Calculated properties

According to VASP (r²SCAN), InP doped with cadmium to a concentration of 1.2×10¹⁵ cm⁻³ at a strain of +0.52% (remark: the next with an even envelope) has an energy gap to the next level of 24.4 meV. At the r2SCAN level, Y3ScO6 (R-3) shows a self-trapped hole level depth of 1.46 eV and a stabilisation energy of the self-trapped hole relative to the delocalised hole of 0.48 eV.